Computed values

We ran r²SCAN with spin–orbit coupling on MnPdAu2 (space group No. 123) and found that its m_L(Mn) with spins along the c direction is 0.007 μ_B, its orbital magnetic moment of manganese with spins along the a axis is 0.009 μ_B and its orbital magnetic moment of palladium with spins along the a axis is 0.002 μ_B.
When MnAgZn3 (space group No. 63) is calculated with r²SCAN with spin–orbit coupling, the orbital magnetic moment of manganese with spins along the a axis is 0.007 μ_B and the m_L(Mn) with spins along the c direction is 0.007 μ_B.
We ran r²SCAN with spin–orbit coupling on kagome Fe3Sn2 (space group No. 166) and found that its m_L(Fe) with spins along the c direction is 0.064 μ_B and its orbital magnetic moment of iron with spins along the a axis is 0.073 μ_B.
We ran r²SCAN with spin–orbit coupling on MAB phase Mn2AlB2 and found that its Mn orbital moment for magnetization along the b axis is 0.008 μ_B and its orbital magnetic moment of manganese with spins along the a axis is 0.009 μ_B.
When Nb2Fe3Ir (space group P63/mmc) is calculated with r²SCAN with spin–orbit coupling, the m_L(Nb) with spins along the c direction is 0.019 μ_B and the orbital magnetic moment of niobium with spins along the a axis is 0.009 μ_B.
When TiV2Mn3 (space group No. 123) is calculated with r²SCAN with spin–orbit coupling, the orbital magnetic moment of titanium with spins along the a axis is -0.014 μ_B.
When FeRh6Pd (space group P4/mmm) is calculated with r²SCAN with spin–orbit coupling, the m_L(Fe) with spins along the c direction is 0.055 μ_B and the orbital magnetic moment of iron with spins along the a axis is 0.059 μ_B.
When Hf6MnSn2 (space group No. 189) is calculated with r²SCAN with spin–orbit coupling, the m_L(Mn) with spins along the c direction is -0.037 μ_B.
When Nb2CrPd9 (space group No. 123) is calculated with r²SCAN with spin–orbit coupling, the m_L(Cr) with spins along the c direction is 0.006 μ_B and the orbital magnetic moment of chromium with spins along the a axis is 0.003 μ_B.
When Pd5Pt3 (space group R-3m) is calculated with r²SCAN with spin–orbit coupling, the m_L(Pt) with spins along the c direction is 0.109 μ_B and the orbital magnetic moment of platinum with spins along the a axis is 0.151 μ_B.
We ran r²SCAN with spin–orbit coupling on Ni4PdPt (space group No. 12) and found that its Pd orbital moment for magnetization along the b axis is 0.013 μ_B, its m_orb(Pd) for M ∥ [0.52 0 1] is 0.031 μ_B and its m_orb(Pt) for M ∥ [0.52 0 1] is 0.134 μ_B.
When Y3MnFe8 (space group R3m) is calculated with r²SCAN with spin–orbit coupling, the m_L(Mn) with spins along the c direction is 0.001 μ_B and the orbital magnetic moment of manganese with spins along the a axis is 0.003 μ_B.